Computed values

gas-phase dissociation MoCl3(OiPr)⁺ → MoCl3⁺ + OiPr; ωB97M-V//ωB97X-D3(BJ) (remark: not checked against measurements); E_diss at 0 K 4.46 eV
gas-phase reaction ZnMe(NiPr2) → ZnMe + NiPr2; a collision-limit estimate on r²SCAN-D4//PBE0-D3(BJ) (remark: not checked against measurements); common logarithm of an upper bound on the high-pressure-limit rate constant in s⁻¹ at 200 °C -12.5; common logarithm of an upper bound on the high-pressure-limit rate constant in s⁻¹ at 300 °C -7.0; common logarithm of an upper bound on the high-pressure-limit rate constant in s⁻¹ at 400 °C -3.2
In₂O₃ with an amorphous structure, O atom (bonded to 3 In; to 4 In without the defect; 1.98 Å from the defect) at an O vacancy (charge 0; the missing O was bonded to 4 In; nearest metals In at 1.8 Å, In at 2.2 Å, In at 2.9 Å, In at 3.0 Å and In at 3.1 Å); r2SCAN (remark: not checked against measurements; a learned potential made the glass; it may ionize in a larger cell; includes a lasting rearrangement of the glass; with the core hole its sign may differ); initial-state O 1s core-level binding energy shift relative to the O average in the defect-free film 0.12 eV; ΔEB(O 1s, initial state) with respect to the same site in the defect-free cell 0.03 eV
electron-attachment-induced cleavage of vapor-phase GeCl₂(NH₂)₂ into neutral GeCl(NH₂)₂ and the atomic chlorine anion; r²SCAN-D4//ωB97X-D3(BJ) (remark: not checked against measurements); thermochemical threshold at 0 K 0.44 eV